Computed values

Crystal  Space group  Case  Functional  Remark  Result
Ti₃TaIn₂  P4/mmm, no. 123  -  LDA  -  density of states within about 0.2 eV of the Fermi level 0.740 states/eV per atom
Sr2MgCu  Cmmm  -  HSE06  -  volume 32.4 Å³/atom
ZnHfO₃  R3c, no. 161  -  vdW-DF-C09  doubtful: it includes the strain energy of another functional's geometry  formation energy -2.99 eV/atom
Ta2WMo  Fm-3m  -  HSE06  without LO-TO splitting  highest zone-center phonon frequency 227 cm-1
Sb₃AlNAs₃  Cm, no. 8  -1.5% biaxial strain parallel to (001)  r²SCAN  doubtful: it relaxed to a cell whose proportions differ from the given one's by over 8%  volume 25.4 Å³/atom
Co₂AlSi₂  P-3m1, no. 164  +1% biaxial strain parallel to (0001)  PBEsol  without LO-TO splitting  highest zone-center phonon frequency 442 cm-1
InGaAsBi  P-4m2, no. 115  -  HSE06  -  calculated band gap 0.00 eV
Ni₆Ga₄MgAl  I4/mmm, no. 139  -  PBEsol  -  volume 12.1 Å³/atom